First-principles data

HSE06 predicts that Pd on Si's site in zinc-blende GeSi (F-43m) (remark: unreliable, as a larger cell changes the relaxation energy greatly) has an average vibrational quantum for hole capture by a center of charge -1 of 28 meV.